Simulation summary

Q: What does PET-OMat-S (machine-learned potential) give for rhombohedral V2MnCoSb2 (space group #160)?
A: The lowest q = 0 optical phonon frequency ν_opt (minus sign if imaginary) is 110.0 cm^-1.

Task: estimate the PBEsol result for tetragonal YCu2Ge2 (space group #139).
Answer: D(E) averaged from about 0.2 eV below to about 0.2 eV above EF 0.226 states/eV per atom

Task: estimate the PW91 result for a neutral Cu-on-Lu antisite in LuCu5 (space group F-43m) (24-atom cell).
Answer: D(E) averaged from about 0.4 eV below to about 0.4 eV above EF 0.433 states/eV per atom

Task: estimate the PET-OMat-S (machine-learned potential) result for monoclinic ordered PbSnSTe0.5Se0.5 (space group #6).
Answer: enthalpy of mixing ΔH_mix from the R3m end members PbSnSSe and PbSnSTe 6.139 meV atom⁻¹

Q: What does r2SCAN give for the (110) surface of half-Heusler LuNiSb (space group F-43m) (4.4 Å film)?
A: The calculated Eg (direct) is 0.246 eV.

Task: estimate the rev-vdW-DF2 result for Bi replacing vanadium in monoclinic HfVTe4 (space group #10) (1/4 substitution).
Answer: substitutional energy 1.08 eV

Q: What does PBEsol give for a neutral Al-on-As antisite defect (next to 1 Al and 3 B) in trigonal BAl3P2As2 (space group #156) (pure-element reservoirs, 32-atom supercell)?
A: The formation energy E_f is 1.88 eV.

Q: What does r2SCAN give for cubic HgLi3 (space group #225)?
A: The D(E) averaged from about 0.2 eV below to about 0.2 eV above EF is 0.396 states/eV per atom and the mean magnitude of the group velocity on the Fermi surface is 8.343 10⁵ m/s.